Formula & Case & Theory & Remark & Energy of the pre-reaction complex relative to the gas-phase molecule and the bare glass [eV] \\
\hline
CaMgSi2O6 (amorphous) & reaction Ca-O + H2 → Ca-H + H-O of one molecule with one Ca-O bond, typical Ca–O bond of 2.36 Å, with 6 O around the attacked Ca and 1 Si, 1 Mg and 1 Ca on the leaving O, at angles of 104° and 129° to the bond & rev-vdW-DF2 on r2SCAN+rVV10 geometries & not checked against measurements; a learned potential made the glass; the search is unsure in glasses with a metal & 0.05 \\
amorphous Hf2Si2O5N2 & reaction Si-O + NH3 → Si-NH2 + H-O of one molecule with one Si-O bond, at one 1.59 Å bond picked for a low transition state, with the attacked Si bonded to 3 O and 1 N, and the leaving O to 1 Si and 1 Hf at an angle of 132° to the bond & PBE0-D3(BJ) on r2SCAN+rVV10 geometries & not checked against measurements; a learned potential made the glass; other bonds change too; the search is unsure in glasses with a metal & -1.45 \\
hydrogenated amorphous silicon carbide (a-SiC:H, 42 at.% H, Si40C44H60 cell) & reaction Si-Si + H2S → Si-SH + H-Si of one molecule with one Si-Si bond, at one 2.4 Å bond selected for low transition-state energy, attacked Si coordinated by 3 C and 1 Si, leaving Si by 3 C and 1 Si, its other bonds at 96°, 101° and 118° to the breaking bond & PBE0-D3(BJ) on r2SCAN+rVV10 geometries & not checked against measurements; the glass is a bond-switching model & -0.37 \\
BPSG with an atomic ratio B:P:Si = 3:2:14 (modeled as Si28B6P4O75) & reaction P-O + CH3OH → P-OCH3 + H-O of one molecule with one P-O bond, one representative bond, r = 1.59 Å, attacked atom P (neighbors O ×4), leaving atom O (neighbors P ×1, Si ×1, bond angle 129°) & r2SCAN on r2SCAN+rVV10 geometries & not checked against measurements; the glass is a bond-switching model & 0.43 \\
porous organosilicate glass (SiCOH) with two methyl groups to three Si (modelled as Si27C18O45H54) & reaction Si-CH3 + H2S → Si-SH + CH4 of one molecule with one Si-CH3 bond, at one 1.84 Å bond picked as typical, with the attacked Si bonded to O at 1.62, O at 1.62, O at 1.64 and C at 1.84 Å, and the leaving C to H at 1.09, H at 1.09, H at 1.09 and Si at 1.84 Å at angles of 111°, 111° and 111° to the bond & rev-vdW-DF2 on r2SCAN+rVV10 geometries & not checked against measurements; the glass is a bond-switching model & -0.30 \\
amorphous Si30B8O72 (borosilicate glass, 4 B : 15 Si) & reaction Si-O + HCl → Si-Cl + H-O of one molecule with one Si-O bond, at one 1.63 Å bond selected for low product energy, attacked Si coordinated by 4 O, leaving O by 1 B and 1 Si, Si–O–B angle 137° & rev-vdW-DF2 on r2SCAN+rVV10 geometries & not checked against measurements; the glass is a bond-switching model & 0.70 \\
amorphous SnO2 & reaction Sn-O + CH3OH → Sn-OCH3 + H-O of one molecule with one Sn-O bond, at one 1.93 Å bond picked for a low transition state, with the attacked Sn bonded to 5 O, and the leaving O to 2 Sn at an angle of 141° to the bond & PBE0-D3(BJ) on r2SCAN+rVV10 geometries & not checked against measurements; a learned potential made the glass; other bonds change too; the search is unsure in glasses with a metal & 0.56 \\
GeSe2 (amorphous) & reaction Ge-Se + H2O → Ge-OH + H-Se of one molecule with one Ge-Se bond, one scissile bond of 2.34 Å selected for a low-lying transition state, with 4 Se around the target Ge and 2 Ge around the leaving Se, whose other bond is at 103° to it & rev-vdW-DF2 on r2SCAN+rVV10 geometries & not checked against measurements; a learned potential made the glass & 0.01 \\
GeSe (amorphous) & reaction Ge-Ge + H2 → Ge-H + H-Ge of one molecule with one Ge-Ge bond, cleaving one typical 2.72 Å bond, attacked Ge center with 2 Se and 1 Ge ligands, leaving Ge with 2 Se and 2 Ge, angles to the bond at the leaving atom 114°, 115° and 127° & r2SCAN+rVV10 & not checked against measurements; a learned potential made the glass & 0.01 \\
SrTiO3 (amorphous) & reaction Sr-O + NH3 → Sr-NH2 + H-O of one molecule with one Sr-O bond, at one 2.5 Å bond picked as typical, with the attacked Sr bonded to 8 O, and the leaving O to 1 Ti and 4 Sr at angles of 87°, 95°, 104° and 105° to the bond & r2SCAN+rVV10 & not checked against measurements; a learned potential made the glass; other bonds change too; the search is unsure in glasses with a metal & 0.36 \\
Zn2SiO4 (amorphous) & reaction Si-O + H2 → Si-H + H-O of one molecule with one Si-O bond, scission of one typical 1.6 Å bond, first shell of attacked Si: 4 O, of departing O: 1 Si + 2 Zn, O-centered angles involving this bond 96° and 149° & PBE0-D3(BJ) on r2SCAN+rVV10 geometries & not checked against measurements; a learned potential made the glass; the search is unsure in glasses with a metal & 0.08 \\
non-crystalline SiOₓ of composition x = 1.5 (Si44O66 cell) & reaction Si-O + H2 → Si-H + H-O of one molecule with one Si-O bond, at one Si–O bond (1.66 Å) chosen for its low-lying transition state, where the attacked Si has 2 O and 2 Si neighbors and the leaving O has 2 Si neighbors and a bond angle of 147° & PBE0-D3(BJ) on r2SCAN+rVV10 geometries & not checked against measurements; the glass is a bond-switching model & -0.16 \\